Pd7GaP2 in I4/mmm was studied in r²SCAN, where its interband ε2 (0.5 eV) equals 34, its interband ε2 (0.75 eV) equals 22, its interband ε2 (1 eV) equals 25, its interband ε2 (1.25 eV) equals 43, its interband ε2 (1.5 eV) equals 35 and its interband ε2 (2 eV) equals 22.
La2Pd3CuSn4 in P-4m2 was studied in r²SCAN, where its interband ε2 (3 eV) equals 9.7 and its interband ε2 (5 eV) equals 8.1.
Within r²SCAN, ZrPt2Cu in P4/mmm is found to have an interband ε2 (0.5 eV) of 2.4, an interband ε2 (0.75 eV) of 8.1, an interband ε2 (1 eV) of 9.8, an interband ε2 (1.25 eV) of 14, an interband ε2 (1.5 eV) of 18 and an interband ε2 (2 eV) of 24.
Y8CAs3Te4 in R-3m was studied in r²SCAN+rVV10, where its interband ε2 (3 eV) equals 6.8 and its interband ε2 (5 eV) equals 11.